{"formula": "Si dangling bond (backed by three O) near the interface of SiO2 on Si(001) under 1.5% biaxial compression", "case": "3.6 Å into the amorphous SiO2 from interface 2, total charge 0, reaction: Si• + H2 → Si-H + H", "xc": "DFT-HSE06", "remark": "one path at one site in one model; an end point may not be fully relaxed; this method missed its lab check", "initial-state energy, EIS, with the lone neutral dangling bond and H2 in the gas phase as the energy zero [eV]": 0.02, "energy at the top of the minimum-energy path relative to the unreacted neutral dangling bond and isolated H2 [eV]": 0.48, "relative energy of the final state (zero: separated neutral dangling bond and H2 gas molecule) [eV]": 0.32, "ΔE_rxn (separated reactants → separated products) [eV]": 0.29}